Calculated properties

When YZn2O6 (space group P-31m) is calculated with PET-OMat-S (machine-learned potential) (remark: doubtful: it relaxed to a cell whose proportions differ from the given one's by over 8%), the cell volume per atom is 12.7 Å3/atom.
We ran r2SCAN meta-GGA on Al4N2AsSb (space group Pmm2) (+2% biaxial strain in the (100) plane) and found that its b-axis lattice constant is 7.462 Å and its lattice parameter c is 5.501 Å.